{"formula": "ZnBe3Te4", "sg": "R3m", "xc": "DD-r2SCANH with spin-orbit coupling", "excess of the least direct gap over the band gap by DD-r2SCANH [eV]": 0.87}
{"formula": "CuAlTeSe", "sg": "Cc", "xc": "DD-r2SCANH with spin-orbit coupling", "excess of the least direct gap over the band gap by DD-r2SCANH [eV]": 0.00}
{"formula": "CuZn2GaTe4", "sg": "I-42m", "xc": "DD-r2SCANH with spin-orbit coupling", "excess of the least direct gap over the band gap by DD-r2SCANH [eV]": 0.00}
{"formula": "AgCuIn2Sn2S8", "sg": "Imm2", "xc": "DD-r2SCANH with spin-orbit coupling", "excess of the least direct gap over the band gap by DD-r2SCANH [eV]": 0.11}
{"formula": "YInO3", "sg": "P63cm", "xc": "DD-r2SCANH with spin-orbit coupling", "excess of the least direct gap over the band gap by DD-r2SCANH [eV]": 0.29}
{"formula": "Na2AgAlP2", "sg": "Ibam", "xc": "DD-r2SCANH with spin-orbit coupling", "excess of the least direct gap over the band gap by DD-r2SCANH [eV]": 0.00}
{"formula": "TlGaF6", "sg": "R-3", "xc": "DD-r2SCANH with spin-orbit coupling", "excess of the least direct gap over the band gap by DD-r2SCANH [eV]": 0.01}
{"formula": "Sr4Hf3O10", "sg": "I4/mmm", "xc": "DD-r2SCANH with spin-orbit coupling", "excess of the least direct gap over the band gap by DD-r2SCANH [eV]": 0.16}
{"formula": "Aurivillius-phase PbBi2Nb2O9", "sg": "Cmc21", "xc": "DD-r2SCANH with spin-orbit coupling", "excess of the least direct gap over the band gap by DD-r2SCANH [eV]": 0.45}
{"formula": "monoclinic HfO2", "xc": "DD-r2SCANH with spin-orbit coupling", "excess of the least direct gap over the band gap by DD-r2SCANH [eV]": 0.07}
{"formula": "RhAsSe", "sg": "P213", "xc": "DD-r2SCANH with spin-orbit coupling", "excess of the least direct gap over the band gap by DD-r2SCANH [eV]": 0.46}
{"formula": "FeSi4P4", "sg": "P1", "xc": "DD-r2SCANH", "excess of the least direct gap over the band gap by DD-r2SCANH [eV]": 0.16}
{"formula": "Al(SO4)(OH)", "sg": "C2/c", "xc": "DD-r2SCANH", "excess of the least direct gap over the band gap by DD-r2SCANH [eV]": 0.12}
{"formula": "CsCu3S2", "sg": "P-3m1", "xc": "DD-r2SCANH with spin-orbit coupling", "excess of the least direct gap over the band gap by DD-r2SCANH [eV]": 0.24}
{"formula": "BaPdTeO6", "sg": "P312", "xc": "DD-r2SCANH with spin-orbit coupling", "excess of the least direct gap over the band gap by DD-r2SCANH [eV]": 0.00}
{"formula": "CsLu2Cu3Se5", "sg": "Cmcm", "xc": "DD-r2SCANH with spin-orbit coupling", "excess of the least direct gap over the band gap by DD-r2SCANH [eV]": 0.18}